Calculations on the (11-20) face of CoPdGe2Si2 [R3m] (5.9 Å film) with HSEsol yield a computed energy gap of 0.00 eV.